DFT results

formula	symmetry	system	theory	off-center distance of the Y dopant, charge state +1 [Å]
ordered Hf0.5Zr0.5O2	P21, monoclinic	Y_Hf, ordered phase of the alloy	HSE06	0.07